Calculated properties

Crystal  Symmetry  System  Functional  Remark  Result
the reaction RhCl(PF3)2* → Rh(PF3)2* + Cl* on Rh(111) precovered with 15.9 Zn per nm²  -  1.57 nm² cell  rev-vdW-DF2  this method missed its lab check on clean surfaces' barriers; it may split as it lands  reaction barrier measured from the adsorbed reactant 0.11 eV
amorphous indium zinc oxide with an atomic In:Zn ratio of 5:1  -  O atom (bonded to 3 In and 1 Zn; to 2 In and 1 Zn without the defect; 3.00 Å from the defect) at an O vacancy (charge +2; the missing O was bonded to 4 In; nearest metals In at 2.4 Å, In at 2.4 Å, In at 2.5 Å, In at 2.6 Å and Zn at 3.7 Å)  LAK on r2SCAN geometries  such values missed their lab check; a learned potential made the glass; the sign means little, as η is near 1  ¹⁷O QCC (C_Q) -2.58 MHz
orthorhombic TiSi2 (titanium disilicide)  Fddd, no. 70  Ru randomly substituted for Ti, concentration 36% on the titanium sublattice, 11.9 per 100 sites overall  r2SCAN on PBEsol geometries  -  approx. Ti share of PDOS(E_F) 51 %; approx. Si share of PDOS(E_F) 17 %; approx. Ru share of PDOS(E_F) 32 %
amorphous indium gallium oxide with an atomic In:Ga ratio of 1:1  -  O atom (bonded to 1 In and 2 Ga; 3.01 Å from the defect) at interstitial H (charge -1; as H on metal; nearest metals In at 1.8 Å, In at 2.0 Å, Ga at 3.1 Å, Ga at 3.5 Å and Ga at 3.7 Å)  HSE06 on r2SCAN geometries  such values missed their lab check; a learned potential made the glass; usually not the lowest form at this charge  ¹⁷O QCC (C_Q) 5.67 MHz
cubic indium(III) oxide  -  complex of substitutional Mo on the In site and the F interstitial, net charge +1, electron spin 1/2, host In site with 6 bonds to O averaging 2.19 Å, symmetry close to C1  PBEsol on HSE06 geometries  -  total fluorine spin population 0.02 electrons; total indium spin population 0.07 electrons; total molybdenum spin population 0.72 electrons; total oxygen spin population 0.19 electrons
a-InGaZnO4 (cooling rate 3 K/ps)  -  Ga atom (bonded to 4 O; 2.89 Å from the defect) at an O vacancy holding one H (charge -1; as H on metal; the missing O was bonded to 1 In, 1 Ga and 1 Zn; nearest metals Ga at 1.6 Å, In at 1.9 Å, Zn at 1.9 Å, Ga at 3.2 Å and In at 3.5 Å)  HSE06 on r2SCAN geometries  such values missed their lab check; a learned potential made the glass; metals trap two of the electrons, and in HSE06 such forms are almost never as stable as charge +1; includes a lasting rearrangement of the glass  quadrupole interaction constant C_Q of the ⁷¹Ga nucleus 11.7 MHz
the aqueous cleavage of the In-O bond of InCl2(H2O)-OIn(OH)2(H2O) (a cluster model of In2O3) by HCl  -  3 further explicit waters, etchant at 1 mol/L, its parts already together, a path on which the metal first binds the new group  LC-ωPBE-D3(BJ)/SMD//B3LYP-D4  this method missed its lab check; the change with temperature is unreliable; the metal has fewer neighbors than in many solids, so may react far more easily than its film; the metal may hold too few waters; ωB97M-V's barriers on metals are below measured ones; forms with a further bridge, which can be much lower, were left out  log10(k_Eyring/s⁻¹) per bond at 80 °C with 1 mol/L pre-associated etchant 7.0
reaction AlH3(N(CH3)3)* → AlH3* + N(CH3)3* on Al-terminated Al3Ti(110) precovered with 17.1 Al per nm²  -  surface cell area 1.4 nm²  r2SCAN+rVV10//rev-vdW-DF2  the same calculation in rev-vdW-DF2 missed its lab check on clean surfaces' barriers  reaction barrier measured from the adsorbed reactant 1.04 eV; transition-state level on the energy profile, with the gas-phase reactant as zero -0.11 eV; ΔE_TS relative to the clean surface (gas-phase reference for both) 0.87 eV
non-crystalline In–Ga–Zn oxide with [In]:[Ga]:[Zn] = 1:1:2  -  Zn atom (bonded to 3 O; 3.58 Å from the defect) at an O vacancy (charge 0; the missing O was bonded to 2 Ga and 1 Zn; nearest metals Ga at 1.5 Å, Ga at 1.7 Å, Zn at 2.0 Å, Zn at 3.5 Å and Ga at 3.6 Å)  r2SCAN meta-GGA  not checked against measurements; a learned potential made the glass; with the core hole its sign may differ  initial-state chemical shift of the Zn 1s binding energy from its mean in the defect-free film 0.58 eV; initial-state contribution to the Zn 1s binding energy shift, referenced to the same atom with no defect present 0.02 eV
CHOH adsorbed on Mo(110) precovered with 1.8 CH2CHCHCH2 per nm²  -  1.12 nm² cell  r2SCAN+rVV10//rev-vdW-DF2  the same calculation in rev-vdW-DF2 missed its lab check on clean surfaces; an adsorbed state may be short-lived; the layer has a lower arrangement that the search missed  change in adsorption energy relative to the clean surface (positive = weaker binding) 0.08 eV
In2O3 (Ia-3) with Se on 3.12% of the In sites (9.5×10²⁰ cm⁻³)  -  periodic array of neutral dopants, site beside 6 O, at the undoped r2SCAN lattice, site symmetry 1, no spin-orbit coupling  LAK on r2SCAN geometries  not checked against measurements; another form is close in energy, and other methods may prefer it  doping-induced shift of the lowest sublevel of the split valence band edge -0.278 eV; spectral weight carried by the lowest component of the split valence band maximum 11 %; dopant-induced energy shift of the second-lowest-lying state split from the valence-band edge -0.125 eV; SW of the 2nd-lowest VBM sublevel 20 %; doping-induced shift of the third-lowest level into which the valence band edge splits 0.058 eV; spectral weight of the third-lowest level of the split top of the valence band 52 %
interstitial H near the interface of SiO2 on Si0.75Ge0.25(110) strained to Si  -  4.3 Å into the amorphous SiO2 from interface 1, bonded to 1 Si at charge +1, bonded to 1 Si at charge -1  HSE06 hybrid DFT  one site in one model; this method missed its lab check  one third of the trace of the 1H hyperfine tensor A, atom with the most spin, charge state 0 1454.3 MHz
cubic Cu (copper)  Fm-3m, no. 225  gold impurity atom on the (111) facet, unreconstructed stepped (332) slab, type-B close-packed step edge with a triangular microfacet, terraces 11.7 Å across, terrace-adsorbed Au in the fcc hollow position, 7.6 Å of step per adatom  GGA-PBEsol  converged only to about 0.04 eV  work function change relative to the clean surface -0.11 eV
free-standing (110) slab of nonpolar orthorhombic (Pbcn) Hf0.5Zr0.5O2 with 4 cation layers  -  Miller indices referred to a 5.0 × 5.7 × 5.2 Å cell, alternating Hf and Zr planes, 2 H2O adsorbed per 39 Å² cell on each surface  r2SCAN+rVV10  the same calculation in HSE06 missed its lab check; sensitive to the arrangement of H; the k-mesh can miss a band edge  IE from the bulk valence band edge (two-face mean) 7.40 eV
zinc-blende gallium arsenide  -  complex of substitutional O on the As site and an As monovacancy, overall spin moment 1 μB when the defect charge is +1, 0 μB when it is 0, metastable arrangement when it is +1  r2SCAN meta-GGA  one charge is never the lowest (negative U); other motions may carry the capture; one vibration describes it poorly; from an extrapolated curve; such barriers missed their lab check, and real ones can be far lower  Marcus barrier for electron capture in charge state +1 0.17 eV
Ru(C6H6)(chd) adsorbed on Al-terminated RuAl(100) precovered with 14.9 Al per nm²  -  1.61 nm² cell, chd: 1,3-cyclohexadiene  r2SCAN+rVV10//rev-vdW-DF2  the same calculation in rev-vdW-DF2 missed its lab check on clean surfaces; the layer is metastable  binding energy to the surface (negative if bound) -0.81 eV; change in adsorption energy relative to the clean surface (positive = weaker binding) -0.14 eV
diamond (carbon)  -  Co at a substitutional site, defect charge -2, electron spin 3/2, local symmetry close to T_d  DD-PBE0 on HSE06 geometries  -  total carbon spin population 1.09 electrons; total cobalt spin population 1.91 electrons
amorphous indium gallium oxide with an atomic In:Ga ratio of 2:1  -  O atom (bonded to 2 In and 1 Ga; 2.90 Å from the defect) at interstitial H (charge -1; as a hydroxyl; nearest metals In at 2.1 Å, In at 2.4 Å, In at 2.4 Å, In at 2.7 Å and In at 2.8 Å)  LAK on r2SCAN geometries  such values missed their lab check; a learned potential made the glass; the structure isn't a minimum in HSE06; it may ionize in a larger cell; metals trap two of the electrons, and in HSE06 such forms are almost never as stable as charge +1  ¹⁷O QCC (C_Q) 3.73 MHz
non-crystalline In–Ga–Zn oxide with [In]:[Ga]:[Zn] = 1:2:1  -  O atom (bonded to 1 In and 2 Ga at 1.85 to 2.19 Å), defect-free quenched configuration #5  LAK on r2SCAN geometries  such values missed their lab check; a learned potential made the glass  ¹⁷O QCC (C_Q) -3.56 MHz
interstitially incorporated Si in amorphous W64B20N16  -  relaxation started from the biggest holes in the network, averaged over sites  r2SCAN meta-GGA  this method missed its lab check; a learned potential made the glass; a lower path may be missing; single hops understate the barrier to diffusion  migration barrier of the lowest-energy single hop, relative to its starting site 1.69 eV; solution energy at the saddle point of the lowest-barrier hop, relative to bulk Si 1.72 eV
the gas-phase dissociative electron attachment e⁻ + AlMe2(dmp) → AlMe2 + dmp⁻  -  dmp: 3-dimethylaminopropyl  CCSD(T)//ωB97X-D3(BJ)  not checked against measurements  thermochemical reaction threshold ΔE(0 K) 4.40 eV
monoclinic zirconium dioxide  P21/c, no. 14  complex of substitutional Cl on the O site and substitutional Mg on the Zr site, charge -2, spin 1/2, on the O site with 3 Zr at a mean 2.09 Å, about C1 symmetry, nucleus: O with 4 Zr at 2.12 to 2.29 Å, 2.12 Å from the atom with the most spin  PBEsol on HSE06 geometries  -  ¹⁷O A_iso 2.07 MHz; A_dip(¹⁷O) (A∥ = A_iso + 2A_dip) -5.49 MHz; quadrupolar coupling constant χ of oxygen-17 -0.29 MHz; Voronoi spin population of the atom 0.064 electrons
monoclinic gallium(III) oxide  -  complex of substitutional Ca on the Ga site and substitutional N on the O site, charge +3, spin 1/2, on the O site with 3 Ga at a mean 1.91 Å and the Ga site with 6 O at a mean 2.00 Å, about C1 symmetry, nucleus: N with 2 O at 1.33 to 1.36 Å and 1 Ga at 2.24 Å, part of the defect and with the most spin  r2SCAN on HSE06 geometries  in a test radical the isotropic part was over 25% off the all-electron value  isotropic part of the nitrogen-14 hyperfine tensor 58.5 MHz; dipolar hyperfine coupling T of ¹⁴N (A∥ = A_iso + 2T) 38.7 MHz
amorphous SiO2 with 4.1 OH per nm²  -  Cl atom (bonded to Nb; Cl-Nb 2.33 Å; one of 4 alike) of intact adsorbed NbCl5, coverage 0.69 per nm²  HSE06 ΔSCF on r2SCAN+rVV10 geometries  not checked against measurements; one small patch, and a learned potential made the glass; the surface is metastable, as it has a lower form  Cl 2p3/2 CLS relative to gas-phase NbCl5 (Cl bonded to Nb, averaged over 5 atoms) -1.35 eV